DFT results

We ran r²SCAN on LuIr<sub>4</sub>B<sub>4</sub> (#86) and found that its energy of formation is -0.58 eV per atom.
When Sr<sub>5</sub>H<sub>2</sub>Si<sub>2</sub>O<sub>8</sub> (0 0 1) (#14) is calculated with r²SCAN, the ionization potential is 4.65 eV.
When V3Ni4 (I4/mmm) is calculated with r²SCAN, the energy of formation is -0.16 eV per atom.
When K<sub>12</sub>BaY<sub>13</sub>SbS<sub>25</sub> (#1) is calculated with r²SCAN, the calculated band gap is 1.55 eV.
When Ba2Ag2Te3 (R-3m) is calculated with r²SCAN, harmonic, the lowest optical phonon at Γ (negative if imaginary) by r2SCAN is 20 cm⁻¹, the highest phonon at Γ without the LO shift by r2SCAN is 134 cm⁻¹, the lowest phonon among the waves that double the cell (negative if imaginary) by r2SCAN is -12 cm⁻¹, the most imaginary phonon (negative, or 0 if there is none) by r2SCAN is -12 cm⁻¹ and the top of the phonon spectrum by r2SCAN is 143 cm⁻¹.
When SrMnSi (#129) is calculated with r²SCAN+rVV10, the bulk modulus is 49 GPa.
We ran r²SCAN on Zn<sub>3</sub>N<sub>2</sub> (trizinc dinitride) (#206) and found that its shear modulus is 66 GPa and its Young's modulus is 172 GPa.
We ran r²SCAN on Zr<sub>8</sub>Si<sub>8</sub>Sb<sub>3</sub>AsTe<sub>4</sub> (#35) and found that its shear modulus is 66 GPa and its Young's modulus is 162 GPa.
When Li<sub>10</sub>Mg<sub>9</sub>Ta<sub>4</sub>O<sub>24</sub> (#1) is calculated with r²SCAN, the bulk modulus is 128 GPa.
We ran r²SCAN on OsC2O2I2 (Pbca) and found that its calculated least direct gap is 2.52 eV and its calculated band gap with spin-orbit coupling is 2.39 eV.
We ran r²SCAN on CsZr<sub>3</sub>Ta<sub>6</sub>N<sub>12</sub> (#157) (no spin) and found that its density is 8.47 g/cm³, its cohesive energy is 6.90 eV/atom and its states at Fermi level is 0.296 per eV per atom.
We ran r²SCAN on L12-ordered AgAu<sub>3</sub> and found that its density is 16.64 g/cm³, its energy above competing phases is -6 meV/atom, its cohesive energy is 3.34 eV/atom and its states at Fermi level is 0.27 per eV per atom.
We ran r²SCAN on K<sub>3</sub>AgHgSb<sub>2</sub> (1 0 1) (#7) and found that its surface energy is 0.23 J/m².
When ZnSO4 (Pnma) is measured, the density is 3.883 g/cm³ (zinkosite, 298 K). When zinkosite (zinc(II) sulfate) is calculated with HSEsol, the calculated least direct gap is 6.39 eV, the density is 3.98 g/cm³ and the energy above competing phases is -47 meV/atom.
When Cd<sub>2</sub>Sn<sub>2</sub>Sb<sub>3</sub>As (#5) is calculated with HSE06, the calculated least direct gap is 0.16 eV and the calculated band gap with spin-orbit coupling is 0.00 eV.
We ran r²SCAN on La<sub>3</sub>Pd<sub>4</sub>Se (#123) and found that its density is 8.06 g/cm³, its energy above competing phases is 50 meV/atom, its cohesive energy is 5.00 eV/atom and its states at Fermi level is 0.47 per eV per atom.
We ran a learned potential, on a structure that the potential relaxed and DFT didn't on RuRhSi<sub>2</sub> (#225) and found that its volume by a learned potential, on a structure that it relaxed and DFT didn't is 12.55 Å³ per atom, its formation energy by a learned potential, on a structure that it relaxed and DFT didn't is -0.525 eV per atom and its energy above rivals by a learned potential, on a structure that it relaxed and DFT didn't is 218 meV per atom.
We ran HSE06 on Cs<sub>3</sub>SbO<sub>3</sub> (#198) and found that its calculated band gap is 4.25 eV.
We ran r²SCAN+U on CuNi<sub>4</sub>O<sub>5</sub> (#87) and found that its bulk modulus is 201 GPa.
When Cu<sub>4</sub>MgO<sub>5</sub> (#87) is calculated with r²SCAN, the largest atomic moment is 0.58 μB, the magnetisation is 0.00 T and the lead of parallel spins over the best other order is -61 meV per magnetic atom.
We ran a learned potential, harmonic, on a structure that the potential relaxed and DFT didn't on Hf<sub>26</sub>Fe (#197) and found that its lowest optical phonon at Γ (negative if imaginary) by a learned potential is 16 cm⁻¹, its highest phonon at Γ without the LO shift by a learned potential is 200 cm⁻¹, its lowest phonon among the waves that double the cell (negative if imaginary) by a learned potential is -5 cm⁻¹, its most imaginary phonon (negative, or 0 if there is none) by a learned potential is -9 cm⁻¹ and its top of the phonon spectrum by a learned potential is 200 cm⁻¹.
When Cs<sub>3</sub>GaNb<sub>4</sub>W<sub>4</sub>O<sub>24</sub> (#1) is calculated with r²SCAN+U, the volume is 15.8 Å³ per atom.
We ran r²SCAN on pyrite-type iridium(IV) oxide and found that its shear modulus is 159 GPa and its Young's modulus is 409 GPa.
We ran the study of a defect (r²SCAN, against HSE06's band edges) on the point defect H<sub>i</sub> in CuI (copper monoiodide) (#62) and found that its defect's formation energy in mid-gap, under the growth that favours it is 1.61 eV.